DFT results

tetragonal SnMg$_{2}$SiN$_{4}$ [#82] (+2% biaxial strain in the (001) plane, other dimensions held) was studied in PBE+D3, where its directionally averaged hole effective mass (harmonic mean) equals 1.048 m_e.

Within r²SCAN, hexagonal MoTiN$_{2}$ [#174] (+2% uniaxial strain along [11-20]) is found to have a lattice constant a of 5.072 Å, a unit-cell edge length c of 5.647 Å, a theoretical density of 6.709 g/cm3, an average nearest-neighbor distance of 2.011 Å, a shortest bond length from Ti to its first coordination sphere of 1.953 Å and a maximum first-shell bond length around titanium of 2.143 Å.